DFT results

* a-GeSe, reaction Ge-Ge + H2O → Ge-OH + H-Ge of one molecule with one Ge-Ge bond, at one 2.47 Å bond picked as typical, with the attacked Ge bonded to 2 Se and 2 Ge, and the leaving Ge to 2 Se and 2 Ge at angles of 91°, 102° and 151° to the bond, in the product: r2SCAN+rVV10 (remark: a learned potential made the glass) separation between the attacked Ge and the departing Ge 3.46 Å, distance of the molecule's oxygen atom from the attacked germanium atom 1.82 Å, d(O_molecule–H_transferred) 2.40 Å, Ge···H distance (leaving atom to transferred atom) 1.53 Å